At the r²SCAN level, Hf3Ti2SnB8 (P-6m2, hexagonal) shows a phonon-limited resistivity along the most conductive direction at 300 K of 8.34 μΩ cm, a resistivity anisotropy ρ_max/ρ_min of 2.15, a phonon contribution to the resistivity at 77 K (Ziman formula, r2SCAN meta-GGA) of 1.05 μΩ cm, a temperature coefficient of resistivity (TCR) due to electron-phonon scattering at 300 K, calculated with r2SCAN of 0.448 % per K, a Drude momentum relaxation time at T = 300 K calculated with r²SCAN of 33.8 fs and a ħω_p (r²SCAN) of 3.78 eV.
At the GGA-PBEsol level, Y3Se2S (Immm) shows a phonon-limited resistivity along the most conductive direction at 300 K of 23.45 μΩ cm, a resistivity anisotropy ρ_max/ρ_min of 2.20, a resistivity due to phonon scattering at 77 K, calculated with Ziman's formula of 5.58 μΩ cm, a phonon-limited TCR at 300 K of 0.352 % per K, a τ_Drude(300 K) of 5.7 fs and a PBEsol plasma energy of 5.36 eV.
According to GGA-PBEsol, Na2BaO (I4/mmm, tetragonal) has a phonon-limited resistivity along the most conductive direction at 300 K of 7.10 μΩ cm, a resistivity anisotropy ρ_max/ρ_min of 91.86, a resistivity due to phonon scattering at 77 K, calculated with Ziman's formula of 1.91 μΩ cm, a phonon-limited TCR at 300 K of 0.354 % per K, a τ_Drude(300 K) of 39.1 fs and a PBEsol plasma energy of 3.44 eV.
According to GGA-PBEsol, Cr2SiB2 (Cmmm, orthorhombic) has a phonon-limited resistivity along the most conductive direction at 300 K of 8.70 μΩ cm, a resistivity anisotropy ρ_max/ρ_min of 3.16, a resistivity due to phonon scattering at 77 K, calculated with Ziman's formula of 0.71 μΩ cm, a phonon-limited TCR at 300 K of 0.476 % per K, a τ_Drude(300 K) of 31.0 fs and a PBEsol plasma energy of 3.22 eV.
At the r²SCAN level, Ni3GaTe2 (P63/mmc) shows a phonon-limited resistivity along the most conductive direction at 300 K of 17.78 μΩ cm.
At the r²SCAN level, Ni2B (I4/mcm, tetragonal) (spin-orbit: if heavy) shows a phonon-limited resistivity along the most conductive direction at 300 K of 6.14 μΩ cm, a resistivity anisotropy ρ_max/ρ_min of 1.58, a phonon contribution to the resistivity at 77 K from Ziman's formula with the r2SCAN functional and any spin-orbit coupling (SOC) correction of 0.76 μΩ cm, a (1/ρ)(dρ/dT) of the phonon-limited resistivity at 300 K in r2SCAN with any SOC correction of 0.418 % per K, a Drude momentum relaxation time of electrons at 300 K in r2SCAN, with any spin-orbit coupling correction included of 23.3 fs and a ħω_p (r2SCAN, incl. any SOC correction) of 5.08 eV.
According to GGA-PBEsol, NbZn2Ga (P4/mmm) has a phonon-limited resistivity along the most conductive direction at 300 K of 6.65 μΩ cm, a resistivity anisotropy ρ_max/ρ_min of 1.11, a resistivity due to phonon scattering at 77 K, calculated with Ziman's formula of 0.87 μΩ cm, a phonon-limited TCR at 300 K of 0.373 % per K, a τ_Drude(300 K) of 28.4 fs and a PBEsol plasma energy of 5.01 eV.
According to r²SCAN, MAX-phase Ti2GaC (spin-orbit: if heavy) has a phonon-limited resistivity along the most conductive direction at 300 K of 10.72 μΩ cm, a resistivity anisotropy ρ_max/ρ_min of 4.99, a phonon contribution to the resistivity at 77 K from Ziman's formula with the r2SCAN functional and any spin-orbit coupling (SOC) correction of 1.54 μΩ cm, a (1/ρ)(dρ/dT) of the phonon-limited resistivity at 300 K in r2SCAN with any SOC correction of 0.419 % per K, a Drude momentum relaxation time of electrons at 300 K in r2SCAN, with any spin-orbit coupling correction included of 22.4 fs and a ħω_p (r2SCAN, incl. any SOC correction) of 3.87 eV.
According to GGA-PBEsol, Mn7CoBi4Sb4 (C2/m, monoclinic) has a phonon-limited resistivity along the most conductive direction at 300 K of 31.73 μΩ cm, an average transport spin polarization P (phonon scattering only) of 77 %, a magnitude of the average transport spin polarization (electron–phonon scattering only) of 77 % and a phonon-limited current spin polarization P, maximized over direction of 83 %.
According to GGA-PBEsol, Co2Ni (Pnma, orthorhombic) has a phonon-limited resistivity along the most conductive direction at 300 K of 2.10 μΩ cm, an average transport spin polarization P (phonon scattering only) of 93 %, a magnitude of the average transport spin polarization (electron–phonon scattering only) of 93 % and a phonon-limited current spin polarization P, maximized over direction of 95 %.
At the r²SCAN level, CaYC (R3m, rhombohedral) (spin-orbit: if heavy) shows a phonon-limited resistivity along the most conductive direction at 300 K of 18.26 μΩ cm, a resistivity anisotropy ρ_max/ρ_min of 8.77, a phonon contribution to the resistivity at 77 K from Ziman's formula with the r2SCAN functional and any spin-orbit coupling (SOC) correction of 2.77 μΩ cm, a (1/ρ)(dρ/dT) of the phonon-limited resistivity at 300 K in r2SCAN with any SOC correction of 0.408 % per K, a Drude momentum relaxation time of electrons at 300 K in r2SCAN, with any spin-orbit coupling correction included of 33.1 fs and a ħω_p (r2SCAN, incl. any SOC correction) of 2.39 eV.
According to GGA-PBEsol, CoCuAl3 (P3m1, trigonal) has a phonon-limited resistivity along the most conductive direction at 300 K of 11.85 μΩ cm, a resistivity anisotropy ρ_max/ρ_min of 1.12, a resistivity due to phonon scattering at 77 K, calculated with Ziman's formula of 1.10 μΩ cm, a phonon-limited TCR at 300 K of 0.408 % per K, a τ_Drude(300 K) of 33.4 fs and a PBEsol plasma energy of 3.38 eV.
At the GGA-PBEsol level, Fe2Ga (Cmmm, orthorhombic) shows a phonon-limited resistivity along the most conductive direction at 300 K of 12.14 μΩ cm, an average transport spin polarization P (phonon scattering only) of 69 %, a magnitude of the average transport spin polarization (electron–phonon scattering only) of 69 % and a phonon-limited current spin polarization P, maximized over direction of 86 %.
According to r²SCAN, Ni2InGa (P-6m2) (spin-orbit: if heavy) has a phonon-limited resistivity along the most conductive direction at 300 K of 3.68 μΩ cm, a resistivity anisotropy ρ_max/ρ_min of 7.85, a phonon contribution to the resistivity at 77 K from Ziman's formula with the r2SCAN functional and any spin-orbit coupling (SOC) correction of 1.31 μΩ cm, a (1/ρ)(dρ/dT) of the phonon-limited resistivity at 300 K in r2SCAN with any SOC correction of 0.364 % per K, a Drude momentum relaxation time of electrons at 300 K in r2SCAN, with any spin-orbit coupling correction included of 23.2 fs and a ħω_p (r2SCAN, incl. any SOC correction) of 4.89 eV.
At the r²SCAN level, Ti2GeN (P6_3/mmc, hexagonal) (spin-orbit: if heavy) shows a phonon-limited resistivity along the most conductive direction at 300 K of 15.28 μΩ cm, a resistivity anisotropy ρ_max/ρ_min of 2.73, a phonon contribution to the resistivity at 77 K from Ziman's formula with the r2SCAN functional and any spin-orbit coupling (SOC) correction of 2.03 μΩ cm, a (1/ρ)(dρ/dT) of the phonon-limited resistivity at 300 K in r2SCAN with any SOC correction of 0.416 % per K, a Drude momentum relaxation time of electrons at 300 K in r2SCAN, with any spin-orbit coupling correction included of 9.4 fs and a ħω_p (r2SCAN, incl. any SOC correction) of 5.20 eV.
According to r²SCAN, Y3GeSe2 (Immm, orthorhombic) has a phonon-limited resistivity along the most conductive direction at 300 K of 17.91 μΩ cm.